First-principles data

According to rev-vdW-DF2//r2SCAN+rVV10, the reaction MoO2Cl2 → MoOCl2* + O* at a full inhibitor layer of butanethiol (bound by BuSH → C4H9S* + ½ H2; 5.7 per nm²), less one molecule per cell, on bare Ru(0001) (1.57 nm² cell) (remark: not checked against measurements; the inhibitors move aside, over an unknown barrier) has a reaction energy (from the separated reactants to the adsorbed products) of -1.69 eV.
At the r2SCAN+rVV10 level, the reaction MoOF4 → MoOF3* + F* at a full inhibitor layer of butanethiol (bound by BuSH → C4H9S* + ½ H2; 5.9 per nm²), less one molecule per cell, on bare Mo(110) (1.54 nm² cell) (remark: not checked against measurements; the inhibitors move aside, over an unknown barrier) shows a reaction energy (from the separated reactants to the adsorbed products) of -2.94 eV.